Computed values

Q: What does HSE06-D3(BJ) give for the band of the rock of CH3 bonded to Si (mixed with the bend of OH bonded to Si; the highest in wavenumber of 3 such; 4 modes per cell) at the reacting site after the step O-H* + SiMe3(NMe2) → O-SiMe3* + HNMe2 on (101) surface of α-cristobalite SiO2 with 4.9 Q³ silanols/nm² (in-plane cell area of 1.6 nm²) (remark: not checked against measurements; the product may have lower forms)?
A: The infrared band strength per cell for out-of-plane polarisation is 82 km/mol.

Q: What does GGA-PBEsol give for the band of the Mo-N stretch of N bonded to Mo and Si (mixed with the Si-N stretch of N bonded to Mo and Si; twist of NH2 bonded to two Si; one mode per cell) at the reacting site after the step N-H* + MoF6 → N-MoF5* + HF on β-Si3N4(0001) with surface densities of 6.0 nm⁻² for NH2 and 6.0 nm⁻² for NH (in-plane cell area of 1.5 nm²) (remark: not checked against measurements; other bonds also changed, which the equation doesn't show; the product may have lower forms)?
A: The infrared band strength per cell for out-of-plane polarisation is 210 km/mol.

Task: estimate the rev-vdW-DF2 result for the band of the wag of SiH2 bonded to two Ge (one mode per cell) at the reacting site before the step SiH2* → SiH* + H* (bridging neighbouring atoms of two dimers in one row (Ge and Ge)) on otherwise clean Si(001)-2×1, with its top layer of Ge (in-plane cell area of 2.4 nm²) (remark: not checked against measurements).
Answer: infrared band strength per cell for out-of-plane polarisation 0.2 km/mol

Q: What does r²SCAN+rVV10 give for the band of the O-H stretch of weakly hydrogen-bonded OH bonded to Al (one mode per cell) at the reacting site after the step O-H* + HfCl4 → O-HfCl3* + HCl on hydroxylated α-Al2O3(1-102), with 4.1 terminal OH and 4.1 bridging OH per nm² (1.2 nm² cell) (remark: not checked against measurements; the product may have lower forms)?
A: The infrared band strength per cell for out-of-plane polarisation is 12 km/mol.